Calculations on CsCl-type MgNd with r²SCAN yield a ratio of absorption cross-section to particle volume for a small sphere suspended in water at wavelengths of 400 to 700 nm of 19 μm²/μm³ and a ratio of absorption cross-section to particle volume for a small sphere suspended in water at wavelengths of 700 to 1350 nm of 4.8 μm²/μm³.
With r²SCAN, we obtain for PdPtGe2 in Pmn21 a ratio of absorption cross-section to particle volume for a small sphere suspended in water at wavelengths of 400 to 700 nm of 13 μm²/μm³ and a ratio of absorption cross-section to particle volume for a small sphere suspended in water at wavelengths of 700 to 1350 nm of 5.7 μm²/μm³.